When PdNiInSn (#99) is calculated with DFT (r2SCAN), the volumetric mass density is 9.352 g/cm3, the mean distance to the closest neighbouring atom is 2.645 Å, the length of lattice vector a is 3.601 Å, the cell parameter along the c axis is 5.458 Å and the average nearest-neighbor distance at the 6-coordinate Sn site is 2.728 Å. When Zr$_{2}$Ti$_{2}$Au (#65) is calculated with DFT (r2SCAN), the volumetric mass density is 8.076 g/cm3, the mean distance to the closest neighbouring atom is 2.961 Å, the length of lattice vector a is 4.373 Å, the cell length b is 20.69 Å, the cell parameter along the c axis is 4.319 Å and the average nearest-neighbor distance at the 12-coordinate Au site is 2.978 Å. When L12 Pd$_{3}$Sn (#221) is calculated with DFT (r2SCAN), the volumetric mass density is 11.30 g/cm3, the mean distance to the closest neighbouring atom is 2.834 Å, the length of lattice vector a is 4.007 Å and the average nearest-neighbor distance at the 12-coordinate Pd site is 2.834 Å. As measured, Pd3Sn (Pm-3m) has a = 3.97 Å (cubic (fcc)). When Nb$_{3}$W$_{3}$Mo$_{2}$ (#35) is calculated with DFT (r2SCAN), the volumetric mass density is 12.85 g/cm3, the mean distance to the closest neighbouring atom is 2.749 Å, the length of lattice vector a is 3.200 Å, the cell length b is 4.532 Å, the cell parameter along the c axis is 18.22 Å and the mean distance between the Nb site and its first-shell neighbors is 2.954 Å. When Hf1 Mo1 Se8 Ti2 (Cm, No. 8) is calculated with r2SCAN+rVV10, the volumetric mass density is 6.155 g/cm3, the mean distance to the closest neighbouring atom is 2.570 Å, the length of lattice vector a is 26.30 Å, the cell length b is 3.476 Å, the cell parameter along the c axis is 6.076 Å and the lattice parameter β (conventional cell) is 103.3 degrees. When scheelite LuNbO$_{4}$ (#88) is calculated with hybrid DFT (HSE06), the volumetric mass density is 7.660 g/cm3, the mean distance to the closest neighbouring atom is 1.936 Å, the length of lattice vector a is 5.145 Å, the cell parameter along the c axis is 10.87 Å and the average nearest-neighbor distance at the 4-coordinate Nb site is 1.863 Å. We ran DFT-PBEsol on NaYIn$_{2}$Br$_{6}$ (#146) and found that its volumetric mass density is 4.085 g/cm3, its mean distance to the closest neighbouring atom is 2.876 Å, its length of lattice vector a is 7.782 Å, its cell parameter along the c axis is 19.09 Å and its average nearest-neighbor distance at the 4-coordinate Br site is 3.059 Å. When ordered Cd$_{0.5}$Zn$_{0.5}$Pd (#225) is calculated with DFT (r2SCAN), the volumetric mass density is 10.45 g/cm3, the mean distance to the closest neighbouring atom is 2.722 Å, the length of lattice vector a is 6.286 Å and the average nearest-neighbor distance at the 8-coordinate Cd site is 2.722 Å. When CaBeZn$_{2}$S$_{4}$ (#121) is calculated with DFT (r2SCAN), the volumetric mass density is 3.178 g/cm3, the mean distance to the closest neighbouring atom is 2.248 Å, the length of lattice vector a is 5.755 Å, the cell parameter along the c axis is 9.721 Å and the average nearest-neighbor distance at the 4-coordinate Ca site is 2.690 Å. When Ca$_{5}$Cd (#12) is calculated with DFT (r2SCAN), the volumetric mass density is 2.275 g/cm3, the mean distance to the closest neighbouring atom is 3.399 Å, the length of lattice vector a is 13.38 Å, the cell length b is 4.053 Å, the cell parameter along the c axis is 8.973 Å and the lattice parameter β (conventional cell) is 110.1 degrees. We ran DFT-PBEsol on Hg$_{6}$SSe$_{2}$Te$_{3}$ (#25) and found that its volumetric mass density is 7.932 g/cm3, its mean distance to the closest neighbouring atom is 2.673 Å, its length of lattice vector a is 4.452 Å, its cell length b is 13.37 Å, its cell parameter along the c axis is 6.246 Å and its average nearest-neighbor distance at the 4-coordinate Hg site is 2.723 Å. When ordered Cd$_{0.75}$Mg$_{0.25}$S$_{0.5}$Te$_{0.5}$ (#6) is calculated with hybrid DFT (HSE06), the volumetric mass density is 4.773 g/cm3, the mean distance to the closest neighbouring atom is 2.584 Å, the length of lattice vector a is 7.561 Å, the cell length b is 4.376 Å, the cell parameter along the c axis is 7.587 Å and the lattice parameter β (conventional cell) is 109.3 degrees.